Computed values

When a substrate-free Hf0.5Zr0.5O2 film with a thickness of 8 cation layers, cut parallel to the (101) plane of the polar Pca21 crystal (polar c axis, layer-by-layer Hf/Zr ordering, 1 adsorbed NH3 per face per 37 Å² surface unit cell) is calculated with one-shot HSE06 on r2SCAN+rVV10 orbitals and geometries (remark: not checked against measurements; includes the effect of the field from its faces' net charge; it may have no barrier to the lower form; only metastable), the surface excess energy per unit area relative to the parent crystal and gaseous NH3 at 0 K, averaged over both sides is 1.129 J/m2 and the total energy referenced to the bulk monoclinic (P21/c) crystal and isolated NH3 molecules at T = 0 K is 390.4 meV per cation.